Calculated properties

HISS predicts that GaAlAsBi (P3m1, #156) (keeping the GaAlAsSb lattice) has a calculated band gap E$_{g}$ of 0.00 eV.
HSE06 hybrid DFT gives Ni$_{2}$HfAs$_{2}$ (P$\bar{3}$m1, #164) a calculated band gap E$_{g}$ of 0.00 eV.
HSE06 hybrid DFT predicts that W$_{2}$InYO$_{8}$ (P$\bar{3}$m1, #164) has a calculated band gap E$_{g}$ of 5.31 eV.
HSEsol+SOC predicts that Pb2BeSSe2 (Imm2) has a calculated band gap E$_{g}$ of 0.00 eV.